First-principles data

Q: What does GGA-PBE give for the (111) surface of Ir2P (Fm-3m) (9.7 Å film)?
A: The mean distance to the nearest neighbour is 2.397 Å, the distance between the film's outermost nuclei is 7.870 Å and the shortest distance between two atoms is 2.390 Å.

Q: What does r2SCAN meta-GGA give for rhombohedral lanthanum oxyfluoride (0001) (13.4 Å thin film)?
A: The mean distance to the nearest neighbour is 2.455 Å, the distance between the film's outermost nuclei is 11.48 Å and the shortest distance between two atoms is 2.404 Å.

Q: What does GGA-PBEsol give for PdNiGeSi (1 1 0) (Pmm2) (9.3 Å thin film)?
A: The mean distance to the nearest neighbour is 2.398 Å, the distance between the film's outermost nuclei is 7.194 Å and the shortest distance between two atoms is 2.335 Å.

Task: estimate the rev-vdW-DF2 result for a sheet of GeSb2STe3 (R3m) (1 layer).
Answer: mean distance to the nearest neighbour 2.911 Å, height between the outermost atoms 10.69 Å and lattice constant a 4.151 Å

Q: What does r2SCAN meta-GGA give for MgYAg (101̄0) (P6̄2m) (13.1 Å thin film)?
A: The mean distance to the nearest neighbour is 2.907 Å, the distance between the film's outermost nuclei is 11.75 Å and the shortest distance between two atoms is 2.787 Å.

Q: What does GGA-PBEsol give for the (1 1 0) surface plane of titanium dioxide(B) (C2/m) (10.7 Å thin film)?
A: The mean distance to the nearest neighbour is 1.824 Å, the distance between the film's outermost nuclei is 9.782 Å and the shortest distance between two atoms is 1.755 Å.

Q: What does GGA-PBE give for YTaGa₆ (1 0 0) (I4mm) (8.0 Å thin film)?
A: The mean distance to the nearest neighbour is 2.768 Å, the distance between the film's outermost nuclei is 7.607 Å and the shortest distance between two atoms is 2.654 Å.

Q: What does r2SCAN meta-GGA give for HfTiN (0 1 0) (Cmmm) (11.2 Å thin film)?
A: The mean distance to the nearest neighbour is 2.127 Å, the distance between the film's outermost nuclei is 10.33 Å and the shortest distance between two atoms is 2.084 Å.

Task: estimate the rVV10 result for a two-dimensional crystal of WMoO₆ (Pmn2₁) (layer number N = 1).
Answer: mean distance to the nearest neighbour 1.791 Å, height between the outermost atoms 6.443 Å, lattice constant a 3.732 Å and lattice constant b 3.856 Å

Q: What does GGA-PBE give for Ni₄InSb (112̄0) (P6̄m2) (8.6 Å thin film)?
A: The mean distance to the nearest neighbour is 2.536 Å, the distance between the film's outermost nuclei is 7.278 Å and the shortest distance between two atoms is 2.442 Å.

Task: estimate the r²SCAN+D3(BJ) result for a sheet of CdCl2-type CdBr2 (R-3m) (2 layers).
Answer: mean distance to the nearest neighbour 2.785 Å, height between the outermost atoms 9.473 Å and mean spacing of the layers 6.336 Å

Q: What does GGA-PBE give for Co₂AlBi (0 0 1) (P2₁) (10.0 Å thin film)?
A: The mean distance to the nearest neighbour is 2.421 Å, the distance between the film's outermost nuclei is 10.23 Å and the shortest distance between two atoms is 2.271 Å.

Task: estimate the GGA-PBE result for WMoGe₂Si₂ (0 1 0) (Cmmm) (16.2 Å thin film).
Answer: mean distance to the nearest neighbour 2.604 Å, distance between the film's outermost nuclei 15.36 Å and shortest distance between two atoms 2.422 Å

Task: estimate the GGA-PBE result for the (110) surface of Ti3CoPd2Ge3 (Amm2) (3.5 Å film).
Answer: mean distance to the nearest neighbour 2.422 Å, distance between the film's outermost nuclei 2.928 Å and shortest distance between two atoms 2.206 Å

Q: What does r2SCAN meta-GGA give for the (0 0 1) surface plane of zinc tungstate (ZnWO₄) (P2/c) (12.3 Å thin film)?
A: The mean distance to the nearest neighbour is 1.856 Å, the distance between the film's outermost nuclei is 11.95 Å and the shortest distance between two atoms is 1.765 Å.

Q: What does DFT-LDA give for the (11-20) surface of WMo2C3 (P-6m2) (4.3 Å film)?
A: The mean distance to the nearest neighbour is 2.055 Å, the distance between the film's outermost nuclei is 2.677 Å and the shortest distance between two atoms is 2.012 Å.

Q: What does GGA-PBEsol give for Ga₃PAsSb (112̄0) (P3m1) (6.1 Å thin film)?
A: The mean distance to the nearest neighbour is 2.430 Å, the distance between the film's outermost nuclei is 4.936 Å and the shortest distance between two atoms is 2.325 Å.

Q: What does PBE+D3(BJ) give for a sheet of BiSbSeTe2 (R3m) (3 layers)?
A: The mean distance to the nearest neighbour is 3.010 Å, the height between the outermost atoms is 26.89 Å and the mean spacing of the layers is 9.874 Å.

Task: estimate the GGA-PBE result for CoPtAl₂ (1 1 0) (P4/mmm) (6.4 Å thin film).
Answer: mean distance to the nearest neighbour 2.512 Å, distance between the film's outermost nuclei 4.382 Å and shortest distance between two atoms 2.409 Å

Task: estimate the GGA-PBEsol result for HfMoN₂ (112̄0) (P6̄m2) (10.8 Å thin film).
Answer: mean distance to the nearest neighbour 2.045 Å, distance between the film's outermost nuclei 9.309 Å and shortest distance between two atoms 2.002 Å

Q: What does GGA-PBE give for Ge₂N₂O (0 1 0) (Cmc2₁) (8.8 Å thin film)?
A: The mean distance to the nearest neighbour is 1.786 Å, the distance between the film's outermost nuclei is 7.390 Å and the shortest distance between two atoms is 1.734 Å.

Q: What does PBE+D3(BJ) give for a two-dimensional crystal of TiSnS₄ (P2/m) (layer number N = 1)?
A: The mean distance to the nearest neighbour is 2.473 Å, the height between the outermost atoms is 2.921 Å, the lattice constant a is 3.519 Å and the lattice constant b is 6.227 Å.

Task: estimate the DFT-LDA result for Mg₄ZnO₅ (0 0 1) (Immm) (22.1 Å thin film).
Answer: mean distance to the nearest neighbour 2.054 Å, distance between the film's outermost nuclei 20.56 Å and shortest distance between two atoms 1.974 Å

Task: estimate the GGA-PBEsol result for Al₂AsSb (112̄0) (R3m) (8.4 Å thin film).
Answer: mean distance to the nearest neighbour 2.502 Å, distance between the film's outermost nuclei 7.255 Å and shortest distance between two atoms 2.440 Å